First-principles data

Within N12, a neutral vacancy on the gold sublattice (site 1 of 3) in NiAu5Cu6 [Cmmm] (calculated in a cell of 36 atoms) is found to have a DOS within ~0.4 eV of EF of 0.342 states/eV per atom. Within vdW-DF3-opt1, the (110) surface of NiBi2 [Pa-3] (6.9 Å film) is found to have a DOS within ~0.4 eV of EF of 0.531 states/eV per atom. Within r²SCAN+SOC, a neutral Ga vacancy in Mg3Pd2AuGa3 [P-62m] (27-atom cell) is found to have a DOS within ~0.4 eV of EF of 0.321 states/eV per atom. Tin replacing germanium in C11b MoGe2 (site fraction 1/18) was studied in LDA, where its DOS within ~0.4 eV of EF equals 0.272 states/eV per atom. Within vdW-DF3-opt2, Ti2Sn [P63/mmc] is found to have a DOS within ~0.4 eV of EF of 0.942 states/eV per atom. ordered Rb4PtAs0.5P1.5 [Cm] was studied in PBEsol, where its DOS within ~0.4 eV of EF equals 0.690 states/eV per atom and its energy of mixing ΔE_mix (reference states: Rb4PtAs2 and Rb4PtP2, both in space group R-3m) equals -0.094 meV per atom. Within PBEsol, a neutral palladium-on-iron antisite defect in WFePd6 [P4/mmm] (calculated in a cell of 32 atoms) is found to have a DOS within ~0.4 eV of EF of 0.834 states/eV per atom, an electron spin polarization in an energy window around EF of -35.06 %, a total spin moment ms of the cell of 12.94 μ_B and a maximum atom-resolved spin moment of 3.370 μ_B. Ni6AuZn5 [P2/m] was studied in HSE06, where its DOS within ~0.4 eV of EF equals 0.248 states/eV per atom. Hafnium replacing yttrium (site 3 of 3) in Mg4Y5Ag [P4/mmm] (site fraction 1/20) was studied in HSE06, where its DOS within ~0.4 eV of EF equals 0.779 states/eV per atom. Within HSE06, Ta4N3 [Fmmm] is found to have a DOS within ~0.4 eV of EF of 0.254 states/eV per atom. Within MVS, a neutral silicon-on-cobalt antisite defect in DyCo2Si2 [I4/mmm] (calculated in a cell of 25 atoms) is found to have a DOS within ~0.4 eV of EF of 0.706 states/eV per atom, an electron spin polarization in an energy window around EF of -19.08 %, a total spin moment ms of the cell of 27.64 μ_B and a maximum atom-resolved spin moment of 5.065 μ_B. Within PBEsol, a neutral vacancy on the barium sublattice (site 1 of 2) in Ba4TaRu3O12 [R-3m] (calculated in a cell of 40 atoms) is found to have a DOS within ~0.4 eV of EF of 0.454 states/eV per atom, an electron spin polarization in an energy window around EF of -12.22 %, a total spin moment ms of the cell of 4.855 μ_B and a maximum atom-resolved spin moment of 0.741 μ_B. Within HSE06, aluminum replacing gallium in Ca3Pt4Ga4 [I-42m] (site fraction 1/12) is found to have a DOS within ~0.4 eV of EF of 0.265 states/eV per atom. Germanium replacing gold in L10 AuCu [P4/mmm] (site fraction 1/16) was studied in LDA, where its DOS within ~0.4 eV of EF equals 0.291 states/eV per atom. NpIrSn [P-62m] was studied in r2SCAN, where its DOS within ~0.4 eV of EF equals 0.817 states/eV per atom, its electron spin polarization in an energy window around EF equals 57.68 % and its maximum atom-resolved spin moment equals 3.574 μ_B. tetragonal Pt3Al [P4/mbm] was studied in HSE06, where its DOS within ~0.4 eV of EF equals 0.406 states/eV per atom.